| formula | system | functional | remark | result |
|---|---|---|---|---|
| AlAs:Sn (F-43m, N_Sn = 3.4×10²⁰ cm⁻³, 1.56% of Al sites) | periodic dopants in charge state q = 0, undoped lattice parameters from r2SCAN, w/o SOC | TASK on r²SCAN geometries | not checked against measurements; dopant states pin the Fermi level, so the carrier count is an estimate | Fermi level relative to the conduction band minimum in the rigid-band model of the undoped host with the same number of electrons 0.089 eV; rigid-band DOS at E<sub>F</sub> of the host at the same n-type carrier concentration 1.3e+21 per eV per cm³ |
| α-cristobalite SiO<sub>2</sub>(101) surface with 4.9 single silanol groups per nm² | loss peak (mostly the O-H stretch of weakly hydrogen-bonded OH bonded to Si) in the infrared difference spectrum (after less before, reacting groups only, field normal to the surface, 20 cm-1 line width) of the step Ga-O-H* + HfCl4 → Ga-O-HfCl3* + HCl (earlier: GaMe3 binds at O-H and loses Me as CH4, then H2O replaces the grafted group's Me with OH, releasing CH4 (twice)), A<sub>cell</sub> = 1.6 nm² | r²SCAN+rVV10 | not checked against measurements; the product may have lower forms | IR band strength lost per cell, taken as that of one line with the same peak amplitude 2.9 km/mol |